Computed values

Compound; Case; Functional; Remark; Stable charge state with the Fermi level at the VBM of monolayer WS₂ [e]; Thermodynamically stable charge state q at EF = Ec of monolayer WS₂ [e]
S vacancy near the interface of amorphous HfO₂ on single-layer WS₂; within 1L WS₂, 1.5 Å away from interface no. 1; r²SCAN+rVV10; "one site in one model; shallow levels aren't counted"; 0.00; -1